| Formula | Theory | Remark | Result |
|---|---|---|---|
| Pb₁/h-BN monolayer (single adatom) | transition-state theory on r²SCAN+rVV10 | this method missed its lab check on barriers; only a scale, as the barrier is under 3 kT | hopping rate per path in the easiest direction at 400 °C 1.1e+11 s⁻¹ |
| isolated Bi_ad on H:Si(100)-(2×1) (one Si–H bond per dimer atom) | transition-state theory on PBEsol | the same calculation in r2SCAN+rVV10 missed its lab check on barriers; the prefactor is assumed, and may be tenfold off | hopping rate per path in the easiest direction at 25 °C 2.1e-14 s⁻¹; hopping rate per path in the easiest direction at 100 °C 5.5e-09 s⁻¹; hopping rate per path in the easiest direction at 250 °C 0.0089 s⁻¹; hopping rate per path in the easiest direction at 400 °C 26 s⁻¹ |
| single chlorine adatom on a bare TiC(100) surface | transition-state theory on rev-vdW-DF2 with r²SCAN+rVV10's prefactor | the same calculation in r2SCAN+rVV10 missed its lab check on barriers | hopping rate per path in the easiest direction at 25 °C 1.6e+09 s⁻¹; hopping rate per path in the easiest direction at 100 °C 6.8e+09 s⁻¹; hopping rate per path in the easiest direction at 250 °C 3.5e+10 s⁻¹; hopping rate per path in the easiest direction at 400 °C 8.6e+10 s⁻¹ |
| a single Re adatom on Ni(111) | transition-state theory on RPBE | the same calculation in r2SCAN+rVV10 missed its lab check on barriers; functionals disagree on its spin | hopping rate per path in the easiest direction at 25 °C 9e+10 s⁻¹ |